DFT results

DFT-PBE run on AgNaClBr [R3m, rhombohedral], +1% biaxial strain in the (0001) plane finished: atomic volume = 24.6 A^3/atom
PBE+D3(BJ) run on ZrHfS3Se [P3m1, trigonal], +3.6% biaxial strain in the (0001) plane finished: atomic volume = 23.6 A^3/atom
MACE-MPA-0 (machine-learned potential) run on Ba3SnTi2O9 [Cmmm] finished: atomic volume = 13.6 A^3/atom
DFT-PBEsol run on Al4Ni3Pt [R3, rhombohedral], -0.5% uniaxial strain along [0001] finished: atomic volume = 12.7 A^3/atom
revTPSS run on TaZrC2 [R-3m, rhombohedral] finished: atomic volume = 11.9 A^3/atom
PET-MAD-S 1.6 (machine-learned potential) run on Li2NaRbO2 [Pmn21, orthorhombic], +2.4% uniaxial strain along [001] finished: atomic volume = 15.9 A^3/atom
DFT-PBEsol run on Ta5Ge3 [I4/mcm] finished: atomic volume = 16.3 A^3/atom
SevenNet-l3i5 (machine-learned potential) run on AlInCo4Fe2 [R-3m, rhombohedral], +2.4% biaxial strain in the (0001) plane finished: atomic volume = 12.9 A^3/atom